DFT results

[transition-state theory on ωB97M-V//PBE0-D3(BJ)] gas-phase reaction La(OtBu)3 + NH3 → La(NH2)(OtBu)2 + tBuOH (remark: not checked against measurements; the saddle lies below the separated products; the reactants first form a complex; the barrier from the reactants' complex may be much higher): log10 of the rate per molecule in s⁻¹ under 100 Pa of the co-reactant (200 °C) = -0.4, log10 of the rate per molecule in s⁻¹ under 100 Pa of the co-reactant (300 °C) = 1.4, log10 of the rate per molecule in s⁻¹ under 100 Pa of the co-reactant (400 °C) = 2.7
[r2SCAN with HSE06 band edges + a polaron self-interaction correction] HZO (HfZrO4) (space group P-1, triclinic), Na interstitial (Na_i), ordered alloy (remark: a lower state may be missing): zero phonon line (hole capture at charge 0) = 4.90 eV, relaxation energy (hole capture at charge 0) = 0.74 eV, mean phonon energy (hole capture at charge 0) = 69 meV, lower bound on the Huang Rhys factor (hole capture at charge 0) = 10.7, classical barrier to nonradiative capture (hole capture at charge 0) = 5.81 eV, emission width at 300 K (hole capture at charge 0) = 0.57 eV